We ran r2SCAN+rVV10 on perovskite SrHfS3 [Pnma] and found that its mass per unit volume is 5.23 g/cm3, its formation energy ΔE_cp relative to the most competing phases is 11 meV per atom and its cohesive energy of the solid is 5.68 eV/atom.
When N5Ti5Zr [P1] is calculated with r2SCAN, the net spin moment is 0.00 μB per atom.
We ran the study of adsorption in BEEF-vdW (on RPBE's structures) on the (100) surface plane of As7Ni7RhSSe8 [P1] and found that its BEEF-vdW ensemble uncertainty in the H adsorption energy is 0.10 eV, its BEEF-vdW ensemble uncertainty in the S adsorption energy is 0.23 eV and its σ_BEEF-vdW(ΔE_ads(H) − ΔE_ads(S)) is 0.21 eV.
We ran r2SCAN on CuK2Li13O16Si4 [C2/m] and found that its bulk modulus B is 74 GPa.
We ran r2SCAN on a neutral Sn vacancy in Ge2SiSn [Pc] and found that its change in net magnetic moment per vacancy is 0.00 Bohr magnetons.
When NSi3Th [P-3m1] is calculated with r2SCAN, the volume per atom is 20.1 Å³ per atom.
When a N interstitial in Ge2Hf5Pd [Cmcm] is calculated with r2SCAN, the interstitial nitrogen binding energy is 4.09 eV, the change in cell volume induced by one extra nitrogen atom is -2.4 Å3 and the change in total magnetic moment of the cell on adding one N atom is 0.00 Bohr magnetons.
We ran PBEsol on the (111) surface plane of B4Nb3PtRu [Pmmn] and found that its surface energy γ is 2.69 J/m^2.
We ran r2SCAN on Ba4MgHf3O11 [Pmmm] and found that its volume per atom is 15.1 Å³ per atom.
When Bi16Co2Cu4Li4Mg7Ni12 [R-3m] is calculated with r2SCAN, the mass per unit volume is 8.63 g/cm3, the formation energy ΔE_cp relative to the most competing phases is 97 meV per atom, the cohesive energy of the solid is 3.12 eV/atom and the total DOS at the Fermi energy is 0.41 per eV per atom.
We ran r2SCAN, harmonic on Sc2MgCu2 [P4/mbm] and found that its lowest Γ-point optical phonon frequency (r2SCAN, negative if imaginary) is 49 cm-1, its highest optical phonon frequency at the Gamma point calculated with r2SCAN without LO/TO splitting is 255 cm-1, its lowest wavenumber of the cell-doubling phonons calculated with r2SCAN (negative if imaginary) is -27 cm-1, its frequency of the leading phonon instability in r²SCAN (negative, 0 if no mode is unstable) is -27 cm-1 and its maximum phonon frequency (r2SCAN) is 255 cm-1.
When Cl substituting for S in CaCs2P2S6 [P2_1/c] is calculated with the study of a defect in HSE06 (with r2SCAN+rVV10's lattice and size correction), the HSE06 dopant donor ionization energy E_C − E_D is 2.36 eV, the defect acceptor ionization energy E_A − E_V calculated with HSE06 is 1.79 eV and the HSE06 trap depth of the deepest defect level, relative to the nearest band edge is 1.79 eV.
We ran HSE06 on BaCuInS3 [Cm] and found that its theoretical direct band gap is 1.91 eV and its theoretical band gap including spin-orbit coupling is 1.90 eV.
When B23C18N23 [Cm] is calculated with r2SCAN, the mass per unit volume is 2.19 g/cm3, the formation energy ΔE_cp relative to the most competing phases is 36 meV per atom and the cohesive energy of the solid is 7.03 eV/atom.
We ran r2SCAN on Al8Nb3Ru4 [Fm-3m] and found that its bulk modulus B is 182 GPa.
We ran r2SCAN on Ba3HgNb2O9 [P-3m1] and found that its net spin moment is 0.00 μB per atom.
We ran r2SCAN+rVV10 on the (100) surface plane of As3B4P [Pmn2_1] and found that its surface energy γ is 1.62 J/m^2.
When F4La2SnSr [R-3m] is calculated with HSE06, the theoretical direct band gap is 0.60 eV.
When B4Fe4K [P4_2/n] is calculated with r2SCAN, the net spin moment is 0.00 μB per atom.
We ran r2SCAN+rVV10 on Bi12TaO20 [I23] and found that its heat of formation is -1.50 eV/atom.
When Ca2Te3Tl2 [R-3m] is calculated with r2SCAN+rVV10, the net spin moment is 0.00 μB per atom.
We ran r2SCAN on the (10-10) surface plane of HfLi8O6 [P6_3cm] (remark: on (10−10), C next to Li, H to O) and found that its r2SCAN dissociative adsorption energy of CH4 (adjacent fragments) is 0.56 eV.
We ran HSEsol on chalcopyrite CdGeAs2 [I-42d] and found that its volume per atom is 24.5 Å³ per atom.
We ran r2SCAN on the (210) surface of Y2Zn [Pnma] and found that its surface energy γ is 1.19 J/m^2.